Computed values

Calculations on NH3* → NH2* + H* on Mo(110) precovered with 10.7 O/nm² (1.12 nm² surface supercell) with harmonic transition-state theory on rev-vdW-DF2 (remark: this method missed its lab check on clean surfaces' barriers; the layer has a lower arrangement that the search missed; the barrier may be too high, as the path starts above the reactants' lowest state; any barrier to entering the layer is left out) yield a log10 of the reactive sticking coefficient at 300 °C, neglecting site blocking by the layer of -1.7.
With harmonic transition-state theory on rev-vdW-DF2, we obtain for the reaction HCOOH* → CHOH* + O* on Ru(0001) precovered with 5.9 CO per nm² (1.02 nm² cell) (remark: this method missed its lab check on clean surfaces' barriers; any barrier to entering the layer is left out) a log10 of the reactive sticking coefficient at 300 °C, neglecting site blocking by the layer of -4.1.